La3Sc (No. 44) by AM05 -> density of states within about 0.2 eV of the Fermi level 1.650 states/eV per atom, mean Fermi velocity 2.237 10⁵ m/s
ordered Sn0.5Ge0.5SeS (No. 10) by PBE+D3(BJ) -> volume 23 Å³ per atom
SnSiGe2 (R3m), (11-20) surface, 4.2 Å film, hydrogen-capped by PBE -> electron affinity 3.2 eV
CoNi2Si6 (No. 71), (100) surface, 3.8 Å thick film by PBE -> mean distance to the nearest neighbour 2.305 Å, distance between the film's outermost nuclei 2.088 Å, shortest distance between two atoms 2.298 Å
ordered Mg0.75Zn0.25O (No. 12), neutral Zn antisite on the Mg site (site 1 of 2), 32 atoms per supercell by HSE06@PBE -> calculated widest gap near the Fermi level 4.879 eV, calculated gap between filled and empty levels 4.879 eV
LiBSiO4 (No. 82), B-site Zn, substitution level 1/5 by r2SCAN -> net spin moment of the cell 1 μB, largest spin moment on one atom 0.138 μB
In6P5Sb (No. 6), In-site Zn (site 6 of 6), substitution level 1/12 by PET-MAD-S 1.6 (machine-learned potential) -> substitution energy 0.3 eV
Co2NiSi6 (Immm), (001) surface, 16.8 Å film by LDA -> density of states within about 0.2 eV of the Fermi level 0.352 states/eV per atom
Cd3ZnS4 (Amm2) by PBEsol -> energy of formation -0.6 eV per atom
Li2LaAl (No. 225), neutral Li vacancy, 32-atom supercell, referenced to the pure elements by PBE -> defect formation energy 0.6 eV
TaInSe2 (P3m1) by PBE -> density of states within about 0.4 eV of the Fermi level 0.407 states/eV per atom
MoAs2 (No. 12), (100) surface, 11.8 Å thick film by r2SCAN -> work function 4.6 eV
ZrTiTe4, sheet by PBE -> work function 4.9 eV
Ge3C (Cm), In substituting for Ge (site 1 of 12), 1 in 36 by r2SCAN -> density of states within about 0.4 eV of the Fermi level 0.086 states/eV per atom
BN (No. 187), two-dimensional crystal, thickness of 2 layers by rev-vdW-DF2 (remark: doubtful) -> ionization potential 6.0 eV
FePd (No. 166), (11-20) surface, 5.4 Å thick film by PBE -> calculated band gap 0.0 eV